r2SCAN-D4/SMD//B3LYP-D4 gives the aqueous cleavage of the B-O bond of [BF3-OSiH3]⁻ (a cluster model of borosilicate glass) by water (helped by H3PO4) (3 further explicit waters, etchant at 1 mol/L, direct path with no adduct) (remark: this method missed its lab check) a Gibbs free energy barrier at 25 °C (largest rise from the reactants or any preceding minimum) of 118.4 kJ mol⁻¹ and a log10 of the reaction rate per bond in 1/s from the Eyring equation at 25 °C with 1 M etchant of -7.9.
PBE0-D3(BJ)/SMD//B3LYP-D4 predicts that the aqueous oxidation of the Ge-Si bond of Ge(OH)-Si at a corner of a ten-atom cage cut from silicon and capped with H, as on a (111) face, with Si elsewhere (a cluster model of SiGe) by peracetic acid (3 further explicit waters, etchant at 1 mol/L, multistep oxidation) (remark: this method missed its lab check; ωB97M-V's barriers for Ge and SiGe are far above those from measured etch rates) has a Gibbs free energy barrier at 25 °C (largest rise from the reactants or any preceding minimum) of 74.7 kJ mol⁻¹ and a log10 of the reaction rate per bond in 1/s from the Eyring equation at 25 °C with 1 M etchant of -0.3.
r2SCAN-D4/SMD//B3LYP-D4 gives the aqueous cleavage of the Si-Cl bond of SiCl2(OH)-Cl by water (helped by HF) (3 further explicit waters, etchant at 1 mol/L, associative path) (remark: this method missed its lab check; another of the molecules may react from a side branch more easily) a Gibbs free energy barrier at 25 °C (largest rise from the reactants or any preceding minimum) of 43.7 kJ mol⁻¹ and a log10 of the reaction rate per bond in 1/s from the Eyring equation at 25 °C with 1 M etchant of 5.1.
LC-ωPBE-D3(BJ)/SMD//B3LYP-D4 predicts that the aqueous Si(OSiH3)F2-OSiH3 + H3PO4 reaction (Si–O cleavage, SiO2 cluster model) (2 further explicit waters, etchant at 1 mol/L, an alternative to the lowest path found, associative path) (remark: this method missed its lab check) has a Gibbs free energy barrier at 25 °C (largest rise from the reactants or any preceding minimum) of 60.8 kJ mol⁻¹.
ωB97M-V/C-PCM//B3LYP-D4 gives the aqueous cleavage of the Si-O bond of Si-OH at a bridgehead of the cage Si(OSiH2O)3SiH (a cluster model of SiO2) by water (3 further explicit waters, in pure water, an alternative to the lowest path found, associative path) (remark: this method missed its lab check) a Gibbs free energy barrier at 25 °C (largest rise from the reactants or any preceding minimum) of 97.0 kJ mol⁻¹.
LC-ωPBE-D3(BJ)/SMD//B3LYP-D4 gives aqueous-phase scission of the titanium–oxygen bond in Ti(OH)F2-OTi(OH)3 (a molecular model for TiO2) by the HF2⁻ ion (3 further explicit waters, etchant at 1 mol/L, an alternative to the lowest path found, a path on which the metal first binds the new group) (remark: this method missed its lab check; the metal has fewer neighbors than in many solids, so may react far more easily than its film; the metal may hold too few waters; ωB97M-V's barriers on metals are below measured ones; forms with a further bridge, which can be much lower, were left out) a Gibbs free energy barrier at 25 °C (largest rise from the reactants or any preceding minimum) of 56.9 kJ mol⁻¹.
ωB97M-V/C-PCM//B3LYP-D4 gives Ti-O scission by HO2⁻(aq) (no O-O scission in the anion, TiO2 modeled as the cluster Ti(OH)3-OTi(OH)3) (3 further explicit waters, etchant at 1 mol/L, a path on which the metal first binds the new group) (remark: this method missed its lab check; the metal has fewer neighbors than in many solids, so may react far more easily than its film; the metal may hold too few waters; ωB97M-V's barriers on metals are below measured ones; forms with a further bridge, which can be much lower, were left out) a Gibbs free energy barrier at 25 °C (largest rise from the reactants or any preceding minimum) of 36.3 kJ mol⁻¹ and a log10 of the reaction rate per bond in 1/s from the Eyring equation at 25 °C with 1 M etchant of 6.4.
r2SCAN-D4/SMD//B3LYP-D4 predicts that the aqueous cleavage of the Ge-O bond of GeF3-OSi(OH)3 (a cluster model of a silicate of Ge) by H3PO4 (3 further explicit waters, etchant at 1 mol/L, an alternative to the lowest path found, associative path) (remark: this method missed its lab check; rough, as a constrained structure stands in for a saddle) has a Gibbs free energy barrier at 25 °C (largest rise from the reactants or any preceding minimum) of 54.5 kJ mol⁻¹.
LC-ωPBE-D3(BJ)/SMD//B3LYP-D4 predicts that Ta-O scission by HO2⁻(aq) (no O-O scission in the anion, Ta2O5 modeled as the cluster TaO(OH)2-OTaO(OH)2) (3 further explicit waters, etchant at 1 mol/L, a path on which the metal first binds the new group) (remark: this method missed its lab check; the metal has fewer neighbors than in many solids, so may react far more easily than its film; the metal may hold too few waters; ωB97M-V's barriers on metals are below measured ones; forms with a further bridge, which can be much lower, were left out) has a Gibbs free energy barrier at 25 °C (largest rise from the reactants or any preceding minimum) of 68.1 kJ mol⁻¹ and a log10 of the reaction rate per bond in 1/s from the Eyring equation at 25 °C with 1 M etchant of 0.9.
ωB97M-V/C-PCM//B3LYP-D4 predicts that the Si(OH)3-Si(SiH3)(GeH3)2/H2O etch reaction (SiGe cluster model, Si-Si bond breaking, aqueous) (3 further explicit waters, in pure water, associative path) (remark: this method missed its lab check) has a Gibbs free energy barrier at 25 °C (largest rise from the reactants or any preceding minimum) of 86.4 kJ mol⁻¹ and a base-10 logarithm of the per-bond Eyring rate (s⁻¹) in neat water at 25 °C of -2.3.
r2SCAN-D4/SMD//B3LYP-D4 predicts that the tin silicate model compound SiF3-OSn(OH)3 undergoing Si–O cleavage by HF2⁻ in aqueous medium (3 further explicit waters, etchant at 1 mol/L, a second alternative to the lowest path found, associative path) (remark: this method missed its lab check; the metal has fewer neighbors than in many solids, so may react far more easily than its film; the metal may hold too few waters; forms with a further bridge, which can be much lower, were left out) has a Gibbs free energy barrier at 25 °C (largest rise from the reactants or any preceding minimum) of 44.4 kJ mol⁻¹.
LC-ωPBE-D3(BJ)/SMD//B3LYP-D4 predicts that the aqueous oxidation of the Si-Si bond of SiH2-SiH2 in the ring SiH2(SiH2)4 (a cluster model of amorphous silicon) by peracetic acid (3 further explicit waters, etchant at 1 mol/L, multistep oxidation) (remark: this method missed its lab check) has a Gibbs free energy barrier at 25 °C (largest rise from the reactants or any preceding minimum) of 122.0 kJ mol⁻¹ and a log10 of the reaction rate per bond in 1/s from the Eyring equation at 25 °C with 1 M etchant of -8.6.